An O atom (bonded to 4 Zn; 3.52 Å from the defect) at an O vacancy holding two H (charge 0; as two H on metals; the missing O was bonded to 1 In and 3 Zn; nearest metals Zn at 1.9 Å, In at 2.0 Å, Zn at 2.1 Å, Zn at 2.9 Å and Zn at 3.1 Å) in amorphous InGaZnO4 of low density (4.75 g/cm³) was studied in HSE06 on r²SCAN geometries (remark: such values missed their lab check; a learned potential made the glass), where its C_Q (e²qQ/h) of ¹⁷O equals -3.22 MHz.